DD-RSH-CAM gives CaSc2O4 (Pnma) a theoretical excess of the smallest direct bandgap over the fundamental bandgap at the DD-RSH-CAM level of 0.00 eV.
r2SCAN+U+rVV10 predicts that CaTi(BO3)2 (R-3) has a compression modulus of 137 GPa.
G0W0 with spin-orbit coupling gives Sr2ZnS3 (Pnma) a theoretical electronic band gap of 4.08 eV.
r²SCAN gives K2ZnO2 (Ibam) a rigidity modulus of 15 GPa and a modulus of elasticity of 40 GPa.
PBEsol, with the gap widened to HSE06's gives KMgP (P4/nmm) a high-frequency dielectric constant with the band gap corrected to the HSE06 value of 5.4 and a total (electronic + ionic) dielectric constant with the gap shifted to that of HSE06 of 10.9.
r²SCAN gives ScAlCO (P63mc) a LTC in the direction of easiest heat flow at 300 K from the phonon Boltzmann equation at the r2SCAN level of 27.77 W m⁻¹ K⁻¹.
r²SCAN predicts that AgIn3P2Te2 (P-4m2) has a mean atomic volume of 29.6 Å³/atom.
derived from HSE06 and from r2SCAN's bands fitted to HSE06's (with spin-orbit coupling) gives AgCdGaTe3 (Cc) (temperature: 300, bands: hse06, carriers: electrons, doping: 19) a theoretical E_g^SOC of 0.92 eV.
r2SCAN+rVV10 gives the (01-12) surface plane of Na3NdBr6 (R-3) a surface energy γ of 0.25 J m-2.
r2SCAN+rVV10 predicts that GeSb4Se4 (P-3m1) has a compression modulus of 35 GPa.
In experiments on ZnGa2Te4 (I-4), the band gap is 1.35 eV (defect chalcopyrite, 298 K, structure assignment uncertain). DD-RSH-CAM with spin-orbit coupling predicts that defect chalcopyrite ZnGa2Te4 (I-4) has a theoretical electronic band gap of 1.68 eV.
r²SCAN gives Ba2Sn (Pnma) a compression modulus of 22 GPa.